Simulation summary

- ordered Mg0.5Zn0.5S [P-4m2]: r2SCANh calculated minimum direct band gap 3.87 eV, ρ 3.03 g/cm^3, energy above the convex hull of competing phases 30 meV per atom